Calculated properties

formula; space group; method; calculated least direct gap [eV]
GaSnBr3; R-3; hybrid DFT (HSE06); 2.47